Calculated properties

DFT-r2SCAN gives a Zn atom (bonded to 4 O; 2.50 Å from the defect) at an O vacancy holding two H (charge +2; as one H on metal and a hydroxyl; the missing O was bonded to 2 Ga and 1 Zn; nearest metals Ga at 1.7 Å, Ga at 1.9 Å, In at 4.0 Å, Ga at 4.0 Å and Zn at 4.2 Å) in amorphous InGaZnO4 with a low mass density of 5.24 g cm⁻³ (remark: such values missed their lab check; a learned potential made the glass) a zinc-67 quadrupolar coupling C_Q of 15.5 MHz and an asymmetry parameter η of the electric field gradient tensor of 0.32.